{"formula": "Zr2AuZn", "sg": "I4/mmm", "case": "neutral Zn vacancy, 32-atom cell, from the pure elements", "xc": "r2SCAN", "E_form [eV]": 1.87}
{"formula": "HfTiZn2", "sg": "Fm-3m", "case": "neutral Zn vacancy, 32-atom cell, from the pure elements", "xc": "PBEsol", "E_form [eV]": 1.86}
{"formula": "Zr2AgIn", "sg": "I4/mmm", "case": "neutral Zr-on-In antisite, 32-atom cell, from the pure elements", "xc": "LDA", "remark": "doubtful: it includes the strain energy of another functional's geometry", "E_form [eV]": 1.26}
{"formula": "Bi₂Sb₄Te₉", "sg": "P3m1", "case": "neutral point defect V_Te (site 3 of 9), 45-atom cell, from the pure elements", "xc": "LDA", "remark": "doubtful: it includes the strain energy of another functional's geometry", "E_form [eV]": 1.97}
{"formula": "Mg₇Zn", "sg": "P-6m2", "case": "neutral point defect Mg_Zn, 48-atom cell, Zn-rich", "xc": "LDA", "remark": "doubtful: it includes the strain energy of another functional's geometry", "E_form [eV]": -0.26}
{"formula": "half-Heusler NbIrGe", "sg": "F-43m", "case": "neutral Nb vacancy, 24-atom cell, from the pure elements", "xc": "OFR2", "remark": "doubtful: it includes the strain energy of another functional's geometry", "E_form [eV]": 4.60}
{"formula": "Ru₂NiCu", "sg": "P2/m", "case": "neutral point defect Ni_Cu, 32-atom cell, from the pure elements", "xc": "r2SCAN", "E_form [eV]": -0.32}
{"formula": "Cs₂CaSe₂", "sg": "C2/c", "case": "neutral point defect Oᵢ, 30-atom cell, from the pure elements", "xc": "PBEsol", "E_form [eV]": -1.45}
{"formula": "ScCu₂O₄", "sg": "I4₁/a", "case": "neutral point defect V_Cu, 28-atom cell, from the pure elements", "xc": "PBEsol", "remark": "doubtful", "E_form [eV]": 2.10}
{"formula": "TiNbW₄N₆", "sg": "Pmm2", "case": "neutral point defect V_W (site 1 of 2), 48-atom cell, from the pure elements", "xc": "HSE06", "remark": "doubtful: it includes the strain energy of another functional's geometry", "E_form [eV]": -2.28}
{"formula": "SrNiCu₂", "sg": "R3m", "case": "neutral point defect Cᵢ, 32-atom cell, from the pure elements", "xc": "r2SCAN+rVV10", "E_form [eV]": 1.60}
{"formula": "Zn2SSe", "sg": "Pm", "case": "neutral S vacancy (site 2 of 4), 32-atom cell, from the pure elements", "xc": "LDA", "remark": "doubtful: it includes the strain energy of another functional's geometry", "E_form [eV]": 4.36}
{"formula": "KLaTi₂O₆", "sg": "Imm2", "case": "neutral point defect K_La, 40-atom cell, from the pure elements", "xc": "HSE06", "remark": "doubtful: it includes the strain energy of another functional's geometry", "E_form [eV]": 9.16}
{"formula": "Mg₃Y₃PdGa₂", "sg": "P31m", "case": "neutral point defect Yᵢ, 27-atom cell, from the pure elements", "xc": "PET-OMat-S (machine-learned potential)", "remark": "doubtful: a label or description may not fit the structure that was computed", "E_form [eV]": 2.54}
{"formula": "Y3Mn3S8", "sg": "R-3m", "case": "neutral Mn vacancy (4-fold site), 28-atom cell, from the pure elements", "xc": "PBEsol", "remark": "not the ground state", "E_form [eV]": 1.51}
{"formula": "CaSb", "sg": "P-62m", "case": "neutral point defect Caᵢ, 36-atom cell, Sb-rich", "xc": "TM", "remark": "doubtful: it includes the strain energy of another functional's geometry", "E_form [eV]": 0.83}